## ferroelectric lithium niobate in R3c, +1% biaxial strain in the (11-20) plane, other dimensions held
HSE06 results
average nearest-neighbor distance: 1.908 Å
shortest Li nearest-neighbour distance: 2.081 Å
longest Li–neighbour distance in the first coordination sphere: 2.255 Å

## Au3Pd in P63/mmc, on the lattice of Au3Cu
r2SCAN results
average nearest-neighbor distance: 2.796 Å
mean distance d$_{avg}$ of the 12 nearest atoms from the Pd site: 2.834 Å

## 2H-tin disulfide in P$\bar{3}$m1, +1.2% shear strain between [0001] and [11-20]
r2SCAN+D3(BJ) results
average nearest-neighbor distance: 2.567 Å
shortest Sn nearest-neighbour distance: 2.567 Å
longest Sn–neighbour distance in the first coordination sphere: 2.571 Å

## HgYO$_6$I in P312, on the lattice of AcHgO6I
r2SCAN results
average nearest-neighbor distance: 2.038 Å
mean distance d$_{avg}$ of the 6 nearest atoms from the Y site: 2.454 Å

## B2 ruthenium aluminide, +3% shear strain between [001] and [110]
r2SCAN results
average nearest-neighbor distance: 2.546 Å
shortest Ru nearest-neighbour distance: 2.546 Å
longest Ru–neighbour distance in the first coordination sphere: 2.619 Å

## Sc2InAlN4 in Cmmm, -3% biaxial strain in the (100) plane, other dimensions held
r2SCAN results
average nearest-neighbor distance: 2.122 Å
shortest Sc nearest-neighbour distance: 2.172 Å
longest Sc–neighbour distance in the first coordination sphere: 2.188 Å

## RbCdP in P-6m2, on the lattice of CsCdP
HSE06 results
average nearest-neighbor distance: 2.998 Å
mean distance d$_{avg}$ of the 12 nearest atoms from the Rb site: 3.870 Å

## Y$_2$RuSi (yttrium ruthenium silicide) in P4/mmm, on the lattice of Y2RuAl
r2SCAN results
average nearest-neighbor distance: 3.016 Å
mean distance d$_{avg}$ of the 14 nearest atoms from the Si site: 3.279 Å

## strontium orthogermanate in Ama2, -3% biaxial strain in the (010) plane, other dimensions held
r2SCAN results
average nearest-neighbor distance: 1.919 Å
shortest O nearest-neighbour distance: 1.743 Å
longest O–neighbour distance in the first coordination sphere: 1.756 Å

## Pt$_2$B (platinum boride) in P6$_3$/mmc, +2.25% biaxial strain in the (0001) plane, other dimensions held
r2SCAN results
average nearest-neighbor distance: 2.207 Å
shortest B nearest-neighbour distance: 2.207 Å
longest B–neighbour distance in the first coordination sphere: 2.207 Å

## TiNbNi2Zn2 in P-3m1, +2% uniaxial strain along [1-100], other dimensions held
r2SCAN results
average nearest-neighbor distance: 2.500 Å
shortest Ti nearest-neighbour distance: 2.557 Å
longest Ti–neighbour distance in the first coordination sphere: 2.833 Å

## W$_2$Se$_3$Te in P3m1, +3% biaxial strain in the (0001) plane, other dimensions held
r2SCAN+rVV10 results
average nearest-neighbor distance: 2.589 Å
shortest Te nearest-neighbour distance: 2.718 Å
longest Te–neighbour distance in the first coordination sphere: 2.718 Å

## ZrHf$_2$SSe$_5$ in P3m1, on the lattice of Hf2TiSSe5
r2SCAN+D3(BJ) results
average nearest-neighbor distance: 2.629 Å
mean distance d$_{avg}$ of the 6 nearest atoms from the Zr site: 2.663 Å

## Sr$_2$PtZnN (strontium platinum zinc nitride) in P4/mmm, on the lattice of Sr2NiZnN
PBEsol results
average nearest-neighbor distance: 2.426 Å
mean distance d$_{avg}$ of the 2 nearest atoms from the Pt site: 1.778 Å

## KTiF5 in Immm, on the lattice of KZrF5
r2SCAN results
average nearest-neighbor distance: 2.000 Å
mean distance d$_{avg}$ of the 6 nearest atoms from the Ti site: 1.923 Å

## LaYMo$_2$N$_6$ (lanthanum yttrium molybdenum nitride) in Pm, +2.4% uniaxial strain along [001], other dimensions held
r2SCAN results
average nearest-neighbor distance: 1.969 Å
shortest Y nearest-neighbour distance: 2.371 Å
longest Y–neighbour distance in the first coordination sphere: 2.464 Å